Calculated properties

At the r2SCAN+rVV10 level, Sn4S3Se3Te2 [P3m1] shows a lowest optical phonon at the zone centre (negative if imaginary) of 15.83 cm⁻¹.

At the PBEsol+U level, Mg2ZrO4 [C2/m] shows a lowest optical phonon at the zone centre (negative if imaginary) of 149.8 cm⁻¹.

At the PET-OMat-S (machine-learned potential) level, NbTi3CN3 [P3m1] shows a lowest optical phonon at the zone centre (negative if imaginary) of 101.0 cm⁻¹.

According to GGA-PBEsol, YSc2GaN [P4/mmm] has a lowest optical phonon at the zone centre (negative if imaginary) of 99.37 cm⁻¹.

According to HSE, Pb3HgSeTe3 [Amm2] has a lowest optical phonon at the zone centre (negative if imaginary) of 26.96 cm⁻¹.

At the r²SCAN level, titanium dioxide [Pna2_1] shows a lowest optical phonon at the zone centre (negative if imaginary) of 15.43 cm⁻¹.

According to PET-OMat-S (machine-learned potential), L12-ordered CoPt3 has a lowest optical phonon at the zone centre (negative if imaginary) of 106.0 cm⁻¹.

According to PET-MAD-S 1.6 (machine-learned potential), Cd2SnGeN4 [I-4] (on the lattice of Zn2SnGeN4) has a lowest optical phonon at the zone centre (negative if imaginary) of 87.43 cm⁻¹.

According to GGA-PBEsol, LaCuIn3 [I4mm] has a lowest optical phonon at the zone centre (negative if imaginary) of 48.80 cm⁻¹, a resistivity from phonons at 300 K (in the basal plane) of 17.95 μΩ cm, a resistivity from phonons at 300 K (along c) of 35.16 μΩ cm, an electron-phonon coupling constant λ of 0.348 and an electrons' mean free path at 300 K of 10.24 nm.

At the WC level, FeSi2 [Fm-3m] (+1.2% biaxial strain in the (001) plane) shows a lowest optical phonon at the zone centre (negative if imaginary) of 295.1 cm⁻¹.

According to PET-MAD-S 1.6 (machine-learned potential), YRh4P3 [P4/mmm] has a lowest optical phonon at the zone centre (negative if imaginary) of 86.66 cm⁻¹.

At the PET-MAD-S 1.6+D3(BJ) (machine-learned potential) level, PF5 [P63/mmc] (at 1.5 GPa) shows a lowest optical phonon at the zone centre (negative if imaginary) of 55.67 cm⁻¹.

At the GGA-PBEsol level, Li3EuBi2S6 [C2/m] shows a lowest optical phonon at the zone centre (negative if imaginary) of 57.70 cm⁻¹.

At the GGA-PBEsol level, Sc2ZnO4 [R3m] shows a lowest optical phonon at the zone centre (negative if imaginary) of 91.86 cm⁻¹, a mean electronic relative permittivity of 4.550, a long-wavelength refractive index (mean over directions) of 2.133 and a birefringence (extraordinary less ordinary index) of -0.047.

At the rVV10 level, InSbSeTe2 [C2/m] shows a lowest optical phonon at the zone centre (negative if imaginary) of 39.02 cm⁻¹.

According to HSE, MgLa2Y [P4mm] (under biaxial strain of +0.8% in the (001) plane) has a lowest optical phonon at the zone centre (negative if imaginary) of 64.25 cm⁻¹.

At the PET-MAD-S 1.6 (machine-learned potential) level, W2ZnO4 [Fd-3m] shows a lowest optical phonon at the zone centre (negative if imaginary) of -507.7 cm⁻¹.

At the PET-OMAD-S (machine-learned potential) level, ZnMgPtSb [F-43m] shows a lowest optical phonon at the zone centre (negative if imaginary) of 46.87 cm⁻¹.

At the r2SCAN+D3(BJ) level, phosphorus trichloride [P6_3] (at 1.5 GPa) shows a lowest optical phonon at the zone centre (negative if imaginary) of 64.57 cm⁻¹.

According to GGA-PBEsol, GaAl3N2Bi2 [Cmm2] has a lowest optical phonon at the zone centre (negative if imaginary) of -94.13 cm⁻¹.

At the rVV10 level, MoSnPtS6 [Cm] shows a lowest optical phonon at the zone centre (negative if imaginary) of 55.23 cm⁻¹.

According to HSE, VNi [P4/mmm] has a lowest optical phonon at the zone centre (negative if imaginary) of 193.7 cm⁻¹.

According to r²SCAN, Ca3AlO4F [I4/mcm] (using the Sr3AlO4F cell parameters) has a lowest optical phonon at the zone centre (negative if imaginary) of -132.1 cm⁻¹, a mean electronic relative permittivity of 3.183, a long-wavelength refractive index (mean over directions) of 1.784 and a birefringence (extraordinary less ordinary index) of -0.015.

According to GGA-PBEsol, Zr2GaC [R3m] has a lowest optical phonon at the zone centre (negative if imaginary) of 104.7 cm⁻¹, a resistivity from phonons at 300 K (in the basal plane) of 20.46 μΩ cm, a resistivity from phonons at 300 K (along c) of 121.3 μΩ cm, an electron-phonon coupling constant λ of 0.417 and an electrons' mean free path at 300 K of 7.206 nm.

At the r²SCAN level, NaAlS2 [C2] shows a lowest optical phonon at the zone centre (negative if imaginary) of 67.50 cm⁻¹, a mean electronic relative permittivity of 2.537 and a long-wavelength refractive index (mean over directions) of 1.593.

According to r²SCAN, SnTaNbO6 [Cm] (+0.5% biaxial strain in the (001) plane) has a lowest optical phonon at the zone centre (negative if imaginary) of -75.57 cm⁻¹.

According to GGA-PBEsol, Ti3Ru [Immm] (on the lattice of Zr3Ru) has a lowest optical phonon at the zone centre (negative if imaginary) of 80.23 cm⁻¹.

According to GGA-PBEsol, Sc2InAlN4 [Pm] has a lowest optical phonon at the zone centre (negative if imaginary) of 113.2 cm⁻¹, a mean electronic relative permittivity of 6.444 and a long-wavelength refractive index (mean over directions) of 2.538.

According to PET-MAD-S 1.6+D3(BJ) (machine-learned potential), LiH4WNS4 [I-4] has a lowest optical phonon at the zone centre (negative if imaginary) of -109.0 cm⁻¹.

At the r²SCAN level, Co3Al2Ge2 [Immm] (under biaxial strain of +1% in the (100) plane, other dimensions fixed) shows a lowest optical phonon at the zone centre (negative if imaginary) of 105.9 cm⁻¹.

At the GGA-PBEsol level, Ba2HfS2Te2 [I4/mmm] shows a lowest optical phonon at the zone centre (negative if imaginary) of 50.83 cm⁻¹.

According to HSE, LaIrRh [Imma] has a lowest optical phonon at the zone centre (negative if imaginary) of 50.10 cm⁻¹.